First-principles data

DFT (PBEsol) gives rock-salt BaO (space group Fm-3m) a Poisson's ratio (Hill) of 0.288, a polycrystalline longitudinal sound velocity of 4.615 km s⁻¹, a vt (polycrystal) of 2.516 km s⁻¹ and a Debye temperature (elastic) of 303.2 K. As measured, it has a Poisson's ratio of 0.287 (rock salt, 296 K, adiabatic, Hill average of single-crystal constants, ultrasonic pulse), a longitudinal speed of sound of 4.489 km/s (rock salt, 280 K, adiabatic, Hill average of single-crystal constants, ultrasonic pulse), a transverse speed of sound of 2.436 km/s (rock salt, single crystal, 298 K, Hill average from single-crystal constants, ultrasonic pulse) and a Debye temperature of 320 K.
DFT (PBEsol) predicts that rock-salt scandium monobismuthide has a Poisson's ratio (Hill) of 0.285, a polycrystalline longitudinal sound velocity of 3.654 km s⁻¹, a vt (polycrystal) of 2.002 km s⁻¹ and a Debye temperature (elastic) of 223.7 K.
DFT (PBEsol) predicts that LiGa (space group Fd-3m) has a Poisson's ratio (Hill) of 0.228, a polycrystalline longitudinal sound velocity of 4.545 km s⁻¹, a vt (polycrystal) of 2.696 km s⁻¹ and a Debye temperature (elastic) of 364.0 K.
DFT (PBEsol) gives cubic boron monoarsenide (under biaxial strain of +1.2% in the (001) plane) a Poisson's ratio (Hill) of 0.139, a polycrystalline longitudinal sound velocity of 7.614 km s⁻¹, a vt (polycrystal) of 4.930 km s⁻¹ and a Debye temperature (elastic) of 669.8 K. In the lab, unstrained BAs (cubic, F-43m) shows a Poisson's ratio of 0.22. In the lab, unstrained BAs (zincblende, F-43m) shows a Debye temperature of 800 K.